Computed values

Calculations on rhombohedral Sn7S2SeTe4 [R3m, No. 160] with SevenNet-l3i5 (machine-learned potential) yield a B0 of 34 GPa.

With PET-OMat-S (machine-learned potential), we obtain for YTa4Mn5 [P4/mmm] a B0 of 168 GPa.

With PET-OMat-S (machine-learned potential), we obtain for monoclinic Hf5InN4 [C2/m, No. 12] a B0 of 175 GPa.

With SevenNet-l3i5 (machine-learned potential), we obtain for Ba2PBr [R-3m] a B0 of 24 GPa.

Calculations on orthorhombic NbY3O7 [Cmcm, No. 63] with MACE-MPA-0 (machine-learned potential) yield a B0 of 136 GPa.

With EAM (force field), we obtain for Fe3CoPtNi7 [Pmmm] a B0 of 168 GPa.

Calculations on rhombohedral Ga2Sc5C3 [R-3m, No. 166] with MACE-MPA-0 (machine-learned potential) yield a B0 of 80 GPa.

With MACE-MPA-0 (machine-learned potential), we obtain for tetragonal HgCu3Au4 [I4/mmm, No. 139] a B0 of 116 GPa.